Crystal, Symmetry, System, Functional, Remark, Isotropic hyperfine constant a(²⁹Si) [MHz], ²⁹Si dipolar hyperfine coupling T (A∥ = a_iso + 2T) [MHz]
4H-SiC, "P63mc, No. 186", "B–F defect pair (B_Si–F_C), 4H polytype, charge +1, spin 1/2, on the hexagonal site of Si and the quasi-cubic site of C, about C1 symmetry, nucleus: Si with 4 C at 1.88 to 1.89 Å, 2.9 Å from the atom with the most spin", HSE06, "this charge is never the stable one; rough, as it's sensitive to the k-mesh; the isotropic part lacks core polarization", -50.1, -2.14